Calculated properties

crystal  space group  system  method  specific surface energy [J/m^2]
Co19Si8B4  C2  (1 1 -2)-oriented surface  r2SCAN  2.31
DyFe2Al  P-3m1  (01-11)-oriented surface  r2SCAN  1.61